Simulation summary

KIrTeO<sub>6</sub> (Imma, #74); DFT-HSE06; calculated band gap: 1.4 eV
La<sub>3</sub>AuSiSe<sub>7</sub> (P6<sub>3</sub>, #173); r²SCAN+rVV10; elastic constant (C11): 102 GPa; elastic constant (C12): 35.7 GPa; elastic constant (C13): 41.1 GPa; elastic constant (C33): 104 GPa; elastic constant (C44): 29.7 GPa